1. NbW2CN2 (P-6m2), neutral W vacancy, 24-atom cell, from the pure elements: GGA-PBE (remark: doubtful: it includes the strain energy of another functional's geometry) formation energy 2.37 eV
2. Ga8Se7S (P1), neutral Se vacancy defect (v_Se) (site 6 of 7), 32-atom cell, μ_i = μ_i(pure element): PBE+D3 (remark: doubtful: it includes the strain energy of another functional's geometry) formation energy 2.81 eV
3. CsLiSO4 (lithium cesium sulfate) (P6_3), neutral O vacancy defect (v_O) (5-fold site), 28-atom cell, μ_i = μ_i(pure element): DFT-LDA (remark: doubtful: it includes the strain energy of another functional's geometry) formation energy 3.61 eV
4. In6P3As2Sb (P1), neutral P on the As site (P_As) (site 2 of 2), 24-atom cell, μ_i = μ_i(pure element): DFT-LDA (remark: doubtful: it includes the strain energy of another functional's geometry) formation energy 0.13 eV
5. O1-NiO2 (P-3m1), neutral Ni vacancy, 27-atom cell, Ni-rich: r2SCAN+rVV10 formation energy 7.54 eV
6. Ca2Al3As3 (P4mm), neutral Ca vacancy (next to 8 Al and 4 As), 32-atom cell, from the pure elements: r²SCAN formation energy 1.41 eV
7. Zn3SeTe2 (P3m1), neutral Zn vacancy defect (v_Zn) (site 4 of 6), 36-atom cell, μ_i = μ_i(pure element): DFT-LDA (remark: doubtful: it includes the strain energy of another functional's geometry) formation energy 2.19 eV
8. 2H-molybdenum disulphide, neutral Mo vacancy defect (v_Mo), molybdenum-rich, 24 atoms/cell: DFT-LDA (remark: doubtful: it includes the strain energy of another functional's geometry) formation energy 7.14 eV
9. HfTiN (Cmmm), neutral Ti on the Hf site (Ti_Hf), 24-atom cell, μ_i = μ_i(pure element): SevenNet-l3i5 (machine-learned potential) formation energy -0.01 eV
10. body-centered cubic lithium metal, neutral C interstitial defect (C_i), 54-atom cell, μ_i = μ_i(pure element): GGA-PBEsol formation energy 1.74 eV
11. ScIn2AlO6 (Cm), neutral In self-interstitial (In_i), 30-atom cell, μ_i = μ_i(pure element): SevenNet-l3i5+D3(BJ) (machine-learned potential) formation energy 2.32 eV
12. CoFe (R-3m), neutral Co vacancy defect (v_Co), iron-rich, 32 atoms/cell: MACE-MPA-0 (machine-learned potential) formation energy 1.96 eV